Task: estimate the optB86b-vdW result for Cs$_2$PdS$_2$ [Immm] (remark: doubtful: it includes the strain energy of another functional's geometry).
Answer: formation energy -1.1 eV/atom

Q: What does LDA give for Zn substituting for Tl in Tl2AlF5 [Cmcm] (1 in 8) (remark: doubtful: it includes the strain energy of another functional's geometry)?
A: The substitutional energy is 2.2 eV.

Q: What does GGA-PBEsol give for the (010) facet of GaSr$_3$Zn$_3$ [P$\bar{1}$] (11.1 Å thick film)?
A: The DOS within ~0.2 eV of E$_F$ is 0.715 states/eV per atom.

Task: estimate the HSE06 result for the (100) surface of Lu2Ni2In [P4/mbm] (10.8 Å film).
Answer: E$_{vac}$ − E$_F$ 3.1 eV

Task: estimate the optB86b-vdW result for a neutral ruthenium monovacancy in IrRuSi$_2$Y [I$\bar{4}$m2] (25-atom supercell).
Answer: DOS within ~0.4 eV of E$_F$ 0.410 states/eV per atom

Task: estimate the GGA-PBEsol result for Co$_5$Ni$_2$Ru$_3$ [Amm2].
Answer: formation energy 0.1 eV/atom

Q: What does r²SCAN give for the (010) facet of Pt$_2$Ru$_5$ [Immm] (9.5 Å thick film)?
A: The calculated bandgap energy is 0.0 eV.

Q: What does HSE12s give for a substitutional bismuth impurity at the tellurium site (site 6 of 7) in SeTe$_7$TiZr$_3$ [P3m1] (1/21 substitution)?
A: The DOS within ~0.4 eV of E$_F$ is 0.269 states/eV per atom.

Task: estimate the LDA result for NiAs-type aluminium phosphide.
Answer: DOS within ~0.4 eV of E$_F$ 0.201 states/eV per atom

Q: What does GGA-PBEsol give for a substitutional manganese impurity at the chromium site in Cr$_2$Pt$_9$Ti [P4/mmm] (1/8 substitution)?
A: The unit-cell edge length a is 3.878 Å, the c is 11.63 Å, the ⟨d⟩ from the doped site to its 12 NNs is 2.753 Å and the volumetric strain based on volume per atom is 0.055 %.

Task: estimate the r²SCAN result for B2 uranium arsenide.
Answer: DOS within ~0.4 eV of E$_F$ 1.060 states/eV per atom, degree of spin polarisation around E$_F$ 92.76 % and largest atomic spin magnetic moment 2.593 μ_B
Experiment gives UAs (NaCl type, Fm-3m) an ordered moment of 2.24 μB (for U, extrapolated to 0 K, neutron diffraction).

Q: What does vdW-DF2 give for a neutral barium monovacancy (14-fold site) in Ba$_5$Sb$_3$ [P6$_3$/mcm] (32-atom simulation cell, Sb-rich chemical potentials) (remark: doubtful: it includes the strain energy of another functional's geometry)?
A: The defect formation enthalpy ΔH$_f$ is -1.1 eV.

Q: What does GGA-PBEsol give for AuCaSr$_2$ [Pnma] (remark: without LO-TO splitting)?
A: The top zone-centre optical mode is 178 cm-1.

Task: estimate the GGA-PBEsol result for a neutral oxygen monovacancy (site 2 of 2) in La$_3$LuO$_6$ [R$\bar{3}$] (40-atom supercell, elemental reference states).
Answer: defect formation enthalpy ΔH$_f$ 6.6 eV

Q: What does HSE06 give for neutral tin on the germanium site in ordered Sn$_{0.5}$Ge$_{0.5}$Se$_2$ [P$\bar{4}$2c] (24-atom supercell, elemental reference states)?
A: The defect formation enthalpy ΔH$_f$ is -0.1 eV.

Task: estimate the HSE06 result for a neutral yttrium monovacancy in Cu$_2$Ga$_2$Y [I4/mmm] (25-atom supercell, elemental reference states) (remark: doubtful: it includes the strain energy of another functional's geometry).
Answer: defect formation enthalpy ΔH$_f$ 4.5 eV

Task: estimate the r²SCAN result for HfPd6In [P4/mmm].
Answer: DOS within ~0.4 eV of E$_F$ 0.381 states/eV per atom

Task: estimate the GGA-PBEsol result for a substitutional cadmium impurity at the iron site in strontium iron niobate [Fm$\bar{3}$m] (1/4 substitution).
Answer: substitutional energy 3.0 eV

Q: What does GFN1-xTB (tight binding) give for a neutral Si interstitial in Ge11Si [R3] (48-atom cell)?
A: The calculated gap between the highest occupied and lowest unoccupied levels is 0.000 eV.

Q: What does r2SCAN+rVV10 give for Au substituting for Rh in C15 LaRh2 [Fd-3m] (1 in 16)?
A: The substitutional energy is -0.1 eV.

Task: estimate the HSE06 result for the (11$\bar{2}$0) facet of AlAsGaP [P3m1] (5.9 Å thick film).
Answer: CBM depth below vacuum 4.4 eV

Task: estimate the GGA-PBEsol result for a neutral hafnium monovacancy (site 3 of 3) in C$_7$Hf$_3$NbTa$_3$ [P1] (28-atom supercell, elemental reference states) (remark: doubtful: it relaxed to a cell whose proportions differ from the given one's by over 8%).
Answer: defect formation enthalpy ΔH$_f$ 6.7 eV

Q: What does HISS give for the (001) facet of K2NiF4-type C2S [I4/mmm] (17.4 Å thick film)?
A: The calculated bandgap energy is 4.7 eV.

Q: What does HISS give for neutral scandium on the hafnium site in HfN$_2$Sc [P6$_3$/mmc] (32-atom supercell)?
A: The DOS within ~0.4 eV of E$_F$ is 0.213 states/eV per atom.